Calculated properties

Compound; Space group; Case; Theory; Result
BaSnO2; P21/c; electrons; HSE06 + SOC; (PF/τ)_max (300 K, abs(S) ≥ 100 μV/K) 4.1 ×10¹⁰ W/(m K² s)
lithium calcium vanadium oxide LiCaVO4; Cmcm, orthorhombic; -; r²SCAN; "1D u_rms(Li) at 298 K 0.131 Å; 1D u_rms(Ca) at 298 K 0.088 Å; 1D u_rms(V) at 298 K 0.077 Å; 1D u_rms(O) at 298 K 0.100 Å"